First-principles data

Calculations on F⁻ coordination to aqueous [TeF4(H2O)] forming [TeF5]⁻ with loss of H2O with PBE0-D3(BJ)/SMD//B3LYP-D4 with no outer waters (remark: the same calculation in ωB97M-V/SMD missed its lab check; the method's mean absolute error on like measurements is 8.8 log units) yield a log10 of the binding constant at 25 °C of 20.5.

Calculations on the aqueous equilibrium [Ce(SO4)(H2O)7]⁺ + SO4²⁻ ⇌ [Ce(SO4)2(H2O)6]⁻ + H2O (ligand, in any protonation state: sulfate) with PBE0-D3(BJ)/SMD//B3LYP-D4 with 12 explicit outer waters (remark: the same calculation in ωB97M-V/SMD missed its lab check; the method's mean absolute error on like measurements is 2.2 log units) yield a log10 of the binding constant at 25 °C of 4.3.

Calculations on the ligand substitution [Cr(H2O)6]³⁺ + HPO4²⁻ → [Cr(HPO4)(H2O)5]⁺ + H2O in water (ligand, in any protonation state: phosphate) with r²SCAN-D4/SMD//B3LYP-D4 with no outer waters (remark: the same calculation in ωB97M-V/SMD missed its lab check; the method's mean absolute error on like measurements is 8.8 log units) yield a log10 of the binding constant at 25 °C of 27.9.

Calculations on the aqueous equilibrium [Ga(HO2)2(H2O)4]⁺ + HO2⁻ ⇌ [Ga(HO2)3(H2O)2] + 2 H2O (ligand, in any protonation state: peroxide) with ωB97M-V/C-PCM//B3LYP-D4 with no outer waters (remark: the same calculation in ωB97M-V/SMD missed its lab check) yield a log10 of the binding constant at 25 °C of 22.9.

With r²SCAN-D4/SMD//B3LYP-D4 with 12 explicit outer waters, we obtain for the ligand substitution [Ce(HO2)2(H2O)5]²⁺ + HO2⁻ ⇄ [Ce(HO2)3(H2O)4]⁺ + H2O in aqueous medium (ligand, in any protonation state: peroxide) (remark: the same calculation in ωB97M-V/SMD missed its lab check; the method's mean absolute error on like measurements is 1.9 log units) a log10 of the binding constant at 25 °C of 8.6.

With ωB97M-V/SMD//B3LYP-D4 with no outer waters, we obtain for the aqueous equilibrium [Cu(H2O)4]⁺ + C4H5NO4²⁻ ⇌ [Cu(C4H5NO4)(H2O)]⁻ + 3 H2O (ligand, in any protonation state: iminodiacetate) (remark: this method missed its lab check; the method's mean absolute error on like measurements is 8.1 log units) a log10 of the binding constant at 25 °C of 11.0 and a standard Gibbs energy of reaction at 25 °C of -62.8 kJ/mol.

With r²SCAN-D4/SMD//B3LYP-D4 with no outer waters, we obtain for Br⁻ coordination to aqueous [AuBr(H2O)3]²⁺ forming [AuBr2(H2O)2]⁺ and releasing H2O (remark: the same calculation in ωB97M-V/SMD missed its lab check; the method's mean absolute error on like measurements is 8.8 log units) a log10 of the binding constant at 25 °C of 26.6.

Calculations on the aqueous equilibrium [In(H2O)6]³⁺ + C8H4O4²⁻ ⇌ [In(C8H5O4)(OH)(H2O)4]⁺ + H2O (ligand, in any protonation state: phthalate) with LC-ωPBE-D3(BJ)/SMD//B3LYP-D4 with no outer waters (remark: the same calculation in ωB97M-V/SMD missed its lab check; the method's mean absolute error on like measurements is 8.8 log units) yield a log10 of the binding constant at 25 °C of 15.5.

Calculations on the aqueous equilibrium [Cu(NO3)(H2O)3] + NO3⁻ ⇌ [Cu(NO3)2(H2O)2]⁻ + H2O (ligand, in any protonation state: nitrate) with r²SCAN-D4/SMD//B3LYP-D4 with 12 explicit outer waters (remark: the same calculation in ωB97M-V/SMD missed its lab check; the method's mean absolute error on like measurements is 1.9 log units) yield a log10 of the binding constant at 25 °C of 0.0.

With r²SCAN-D4/SMD//B3LYP-D4 with no outer waters, we obtain for the solution equilibrium F^- + [Y(H2O)8]^3+ <=> [YF(H2O)7]^2+ + H2O with water as the solvent (remark: the same calculation in ωB97M-V/SMD missed its lab check; the method's mean absolute error on like measurements is 8.8 log units) a log10 of the binding constant at 25 °C of 19.7.

With r²SCAN-D4/SMD//B3LYP-D4 with no outer waters, we obtain for Cl⁻ coordination to aqueous [CoCl2(H2O)4] forming [CoCl3(H2O)3]⁻ with loss of H2O (remark: the same calculation in ωB97M-V/SMD missed its lab check; the method's mean absolute error on like measurements is 8.8 log units) a log10 of the binding constant at 25 °C of 4.8.

Calculations on the aqueous-phase complex formation equilibrium [In(H2O)6]³⁺ + C3H6NO2⁻ ⇄ [In(C3H7NO2)(OH)(H2O)4]²⁺ + H2O (ligand, in any protonation state: β-alaninate) with DLPNO-CCSD(T)/CBS//B3LYP-D4 plus ωB97M-V/SMD solvation with no outer waters (remark: the same calculation in ωB97M-V/SMD missed its lab check; the method's mean absolute error on like measurements is 9.5 log units) yield a log10 of the binding constant at 25 °C of 20.4.